First-principles data

Q: What does r2SCAN give for an O atom (bonded to 1 In, 1 Ga and 2 Zn; 2.74 Å from the defect) at an O vacancy (charge +2; the missing O was bonded to 2 In and 2 Ga; nearest metals Ga at 2.2 Å, In at 2.3 Å, Ga at 2.3 Å, In at 2.7 Å and Zn at 3.0 Å) in amorphous InGaZnO4 (a-InGaZnO4) (remark: not checked against measurements; a learned potential made the glass; includes a lasting rearrangement of the glass; without the cell's charged background, about 0.2 eV higher per unit of positive charge; with the core hole its sign may differ)?
A: The O 1s binding energy shift in the initial-state approximation, relative to the O mean in the pristine film is -0.62 eV and the O 1s BE shift (initial state only, same atom, defective minus pristine) is 0.11 eV.